DFT results

Compound, Case, Theory, Remark, Result
Si dangling bond (back-bonded to two Ge and one Si) near the HfO₂/SiO₂/Si₀.₇₅Ge₀.₂₅(001) interface with Si₀.₇₅Ge₀.₂₅ strained to Si, "0.6 Å into the Si0.75Ge0.25 from interface 4, the lower (001) face of Si0.75Ge0.25 against SiO2, total charge 0, reaction: Si• + H2 → Si-H + H", HISS, "one path at one site in one model; the released atom ends up bonded, not free; an end point may not be fully relaxed; more than one step, with one saddle converged; the same calculation in HSE06 missed its lab check", activation energy of the forward reaction 1.06 eV
Ta(HBr)NBr₂* → TaNBr₂* + HBr* on the N-terminated ε-TaN(101̄1) surface, -, optB88-vdW//rev-vdW-DF2, "the same calculation in rev-vdW-DF2 missed its lab check; no saddle, as the path falls straight to the products", proposed-path barrier height above the adsorbed initial state 0.00 eV
CrOF₄(OH)⁻ (aq), "octahedral, spin multiplicity 1", ωB97M-V/SMD//B3LYP-D4 with 12 explicit outer waters, a relaxation didn't converge; a species often fell apart among outer waters, net IAO charge on the outer-sphere waters -0.25 e
a-Si₃N₄ with 4.3 NH₂/nm² and 4.3 NH/nm², "reaction N-H* + MoO2Cl2 → N-MoO2Cl* + HCl at a full inhibitor layer of butyltrihydroxysilane (bound by Si(nBu)(OH)3 + NH2* → SiC4H11O3* + NH3; 3.4 per nm²), in-plane cell area 1.16 nm², pressure of the gas 10 Pa", transition-state theory on r²SCAN+rVV10, not checked against measurements; an unconfirmed saddle; its edge-sharing tetrahedra may be unusually reactive; one patch of a glass that a learned potential made; other bonds change too; the separated products may be too high; the slab has a lower form; with estimated vibrations, "log10 of the net rate per site in s⁻¹ at 250 °C, ignoring competing reactions -16.4; log10 of the net rate per site in s⁻¹ at 400 °C, ignoring competing reactions -13.0; log10 of the net rate per site in s⁻¹ at 550 °C, ignoring competing reactions -10.7"